Formula, Space group, Case, Functional, Remark, Result, experimental value
La4MgMo2O12, P-1, -, Boltzmann equation in the hybrid HSE06, without scattering by spins, ratio of the best direction's lattice thermal conductivity to the worst's at 300 K by the Boltzmann equation in HSE06 1.30; lattice thermal conductivity in its worst direction at 300 K by the Boltzmann equation in HSE06 1.82 W/(m K); mean lattice thermal conductivity in HSE06 at 300 K 2.17 W/(m K), -
Zr3N2(11-20) surface, R-3c, -, r²SCAN, -, surface energy 2.36 J/m², -
Sc5ZrN4, C2/m, -, "r2SCAN, with independent particles", -, film's extinction coefficient k at 248 nm 1.27; film's refractive index n at 248 nm 2.31, -
Cu2BeSnS4, I-4, -, HSE, -, calculated band gap 1.75 eV, -
HgCdTe2, P-4m2, -, r2SCAN+rVV10, -, volume 34.7 Å³ per atom, -
Li3Mn2Cl8, P2/c, -, r2SCAN+U+rVV10, -, density 2.61 g/cm³; energy above competing phases 21 meV/atom, -
Ga7Pb2, P-31m, -, r²SCAN, -, magnetic moment 0.00 μB per atom, -
Ca2Ga2O5, Pbca, -, Boltzmann equation in r2SCAN, -, "share of the lattice thermal conductivity that is tunnelling between modes at 300 K by the Boltzmann equation in r2SCAN 30.03 %; mean width of the phonons, as a share of their frequency, at 300 K by the Boltzmann equation in r2SCAN 3.09 %", -
alpha-Fe2O3, R-3c, temperature: 300, Boltzmann equation in r2SCAN+U, without scattering by spins, mean lattice thermal conductivity in r2SCAN+U at 300 K 14.6 W/(m K); lattice thermal conductivity in its worst direction at 300 K by the Boltzmann equation in r2SCAN+U 14.26 W/(m K); ratio of the best direction's lattice thermal conductivity to the worst's at 300 K by the Boltzmann equation in r2SCAN+U 1.07, "thermal conductivity = 11.23 W/(m K) (hematite, 295 K)"
UIr2Ge2, P4/nmm, (100) surface, r²SCAN, -, work function 4.26 eV, -
FeSi4P4, P1, -, r2SCAN+rVV10, -, shear modulus 101 GPa; Young's modulus 238 GPa, -
rocksalt BaO, -, -, r2SCAN0, -, volume 21.0 Å³ per atom, -
beta-V2O5, P21/m, -, Boltzmann equation in r2SCAN+rVV10, -, "share of the lattice thermal conductivity that is tunnelling between modes at 300 K by the Boltzmann equation in r2SCAN 7.36 %; ratio of the best direction's lattice thermal conductivity to the worst's at 300 K by the Boltzmann equation in r2SCAN 5.31; lattice thermal conductivity in its worst direction at 300 K by the Boltzmann equation in r2SCAN 2.20 W/(m K); mean width of the phonons, as a share of their frequency, at 300 K by the Boltzmann equation in r2SCAN 2.31 %; mean lattice thermal conductivity in r2SCAN with dispersion forces at 300 K 6.86 W/(m K)", V2O5 (Pmmn): thermal conductivity = 4.4 W/(m K) (298 K)
Ti2Nb5Mo4, I4/mmm, -, "r2SCAN, from the optical spectrum", -, plasma energy of the free electrons 6.00 eV, -
CuAlSeS, I2_12_12_1, -, r²SCAN, -, density 4.20 g/cm³; energy above competing phases 9 meV/atom; cohesive energy 4.10 eV/atom, -
Mn4O7, P-1, -, r²SCAN, -, bulk modulus 148 GPa, -